First-principles data

formula  method  C-O distance in the transition state (breaking bond) [Å]  magnitude of the transition state's imaginary frequency (rigid slab) [cm-1]  net Bader charge on the adsorbate in the transition state [e]  zero-point correction to the forward barrier [eV]
the reaction CH3C(O)O* → CH3CO* + O* on Pt(111)  rev-vdW-DF2  1.94  252  -0.66  -0.07